Calculated properties

1. LaCl3 (10-10), reaction La(dmae)2* + Cl* + Hdmae(g) → La(dmae)3* + HCl(g) (dmae = 2-dimethylaminoethoxide) at a top La atom (originally bonded to 8 Cl), 1.96 nm² cell: HSE06-D3(BJ)//r2SCAN+rVV10 (remark: not checked against measurements) reaction energy ΔE for taking up the ligand 0.57 eV
2. F-covered monoclinic HfO2(-111), 18.3 F atoms/nm², reaction Hf* + PEt3(g) → Hf(PEt3)* at a top Hf atom (originally bonded to 6 F; already out on the surface, 6.3 Å from its lattice site), in a rebuilt form of the surface, 1.31 nm² cell: rev-vdW-DF2//r2SCAN+rVV10 (remark: not checked against measurements; the surface has many rebuilt forms, and lower ones may exist; the surface is metastable, as it has a lower form) reaction energy ΔE for taking up the ligand -1.73 eV
3. HfF4 (-111), reaction Hf(OCH3)3* + F* + CH3OH(g) → Hf(OCH3)4* + HF(g) at a top Hf atom (originally bonded to 6 F), 1.78 nm² cell: rev-vdW-DF2//r2SCAN+rVV10 (remark: not checked against measurements; a state may be metastable) reaction energy ΔE for taking up the ligand 0.44 eV
4. 5-coordinated surface site of ScF3 (100), reaction Sc(tfac)* + F* + Htfac(g) → Sc(tfac)2* + HF(g) (tfac = trifluoroacetylacetonate) at a top Sc atom (originally bonded to 5 F), 1.62 nm² cell: rev-vdW-DF2//r2SCAN+rVV10 (remark: not checked against measurements; a state may be metastable; includes a rearrangement of the surface) reaction energy ΔE for taking up the ligand 0.69 eV
5. α-AlF3(01-12) (CN = 5 site), reaction Al* + PEt3(g) → Al(PEt3)* at a top Al atom (originally bonded to 5 F), 1.92 nm² cell: rev-vdW-DF2//r2SCAN+rVV10 (remark: not checked against measurements) reaction energy ΔE for taking up the ligand -1.79 eV
6. amorphous ZrF4, reaction Zr* + pyridine(g) → Zr(py)* (py = pyridine) at a top Zr atom (originally bonded to 6 F), 1.39 nm² cell: RPBE//r2SCAN+rVV10 (remark: not checked against measurements; one site of one small amorphous model) reaction energy ΔE for taking up the ligand -0.42 eV
7. bare α-Al2O3(0001), reaction AlCl3* + NMe3(g) → AlCl3(NMe3)* at a top Al atom (originally bonded to 3 O), 1.37 nm² cell: r2SCAN+rVV10 (remark: not checked against measurements; a state may be metastable) reaction energy ΔE for taking up the ligand 1.34 eV
8. fluorinated rutile SnO2(110) slab with 9.3 surface F per nm², reaction Sn* + F* + Ga(NMe2)3(g) → Sn(NMe2)* + GaF(NMe2)2(g) at a top Sn atom (originally bonded to 5 O and 1 F), 1.29 nm² cell: rev-vdW-DF2//r2SCAN+rVV10 (remark: not checked against measurements; a ligand is more a radical than an anion; electrons also move or pair; its electronic state is in doubt; sensitive to the slab's thickness) reaction energy ΔE for taking up the ligand -1.16 eV
9. SrF2 (111), reaction Sr(HCOO)* + F* + HCOOH(g) → Sr(HCOO)2* + HF(g) at a top Sr atom (originally bonded to 7 F), 1.29 nm² cell: HSE06-D3(BJ)//r2SCAN+rVV10 (remark: not checked against measurements) reaction energy ΔE for taking up the ligand 0.08 eV